Simulation summary

HSE06 run on A15 Mo3Pt (space group Pm-3n), Bi substituting for Pt, 1 in 8 (remark: doubtful) finished: substitutional energy = 1.80 eV
r2SCAN run on Sr2SiCN4 (space group C2/m, monoclinic), Sb substituting for Si, sublattice concentration 1/4 finished: calculated largest eigenvalue gap in the neighborhood of the Fermi level = 1.075 eV, calculated energy gap between occupied and unoccupied states = 0.643 eV